[r²SCAN] SrTiGeO5 in P21/c: elongation of the equilibrium shape = 1, flatness of the equilibrium shape = 1.76, share of the equilibrium shape on its main form of face = 31 %, mean surface energy of the equilibrium shape = 0.92 J/m², formation energy of a 5 nm particle = -2.757 eV per atom, sphericity of the equilibrium shape = 0.876